WC predicts that tetragonal LuSi2TaO8 in I-4 (in the LaSi2TaO8 lattice) has a theoretical band gap of 3.29 eV.

HSE06 predicts that rhombohedral Ga7NP3Sb3 in R3m has a theoretical band gap of 0.00 eV.